Calculated properties

r2SCAN gives monoclinic La3RuSn (Pm, no. 6) (remark: the magnetic order is undecided) a net magnetic moment of 0.09 μB per atom.
r2SCAN gives the (10-10) face of trigonal Ti10GeSb6 (P-31m, no. 162) a surface energy of 1.23 J/m².
r2SCAN predicts that CsCu2VSe4 (Ama2) has a net magnetic moment of 0.00 μB per atom.
r2SCAN+rVV10 predicts that cubic PaScRu2 (Fm-3m, no. 225) has a theoretical band gap of 0.00 eV.
r2SCAN gives LiAg4Sb (Cmmm) a bulk modulus of 75 GPa.
HSE06 gives Ca16N8BrF7 (P-1) a density of 3.08 g/cm³ and an energy above competing phases of 35 meV/atom.
r2SCAN+rVV10 predicts that monoclinic CsAuSnS3 (C2/m, no. 12) has a formation energy of -0.74 eV per atom.
r2SCAN predicts that the (210) face of cubic TiVMo2 (Fm-3m, no. 225) has a surface energy of 2.62 J/m².
r2SCAN predicts that tetragonal Zr2AgIn (P4/mmm, no. 123) has a net magnetic moment of 0.00 μB per atom.
r2SCAN predicts that the (10-10) surface of Zr6O2N (P-31m) has a surface energy of 1.74 J/m².
RPBE gives the (40-1) face of monoclinic ReGe2 (C2/m, no. 12) a surface energy of 1.32 J/m².
r2SCAN gives Zr6Cr7 (C2/m) a largest atomic moment of 2.91 μB, a magnetisation of 0.00 T, a size of the spin polarisation at Fermi level of 0.00 % and a lead of parallel spins over the best other order of -221 meV per magnetic atom.
r2SCAN predicts that orthorhombic Sr2La2O5 (Cmce, no. 64) (remark: without LO-TO splitting) has a highest zone-center phonon frequency of 516 cm⁻¹.
r2SCAN+rVV10 gives the (11-20) face of rhombohedral ordered MgSe0.75S0.25 (R3m, no. 160) an ionization potential of 6.39 eV.
r2SCAN+D4 predicts that monoclinic Ta3Te4S2 (C2/m, no. 12) has a shear modulus of 15 GPa and a Young's modulus of 39 GPa.
r2SCAN gives orthorhombic Y3Ni4As4 (Immm, no. 71) a density of 7.34 g/cm³, an energy above competing phases of 97 meV/atom, a cohesive energy of 4.84 eV/atom and a states at Fermi level of 0.35 per eV per atom.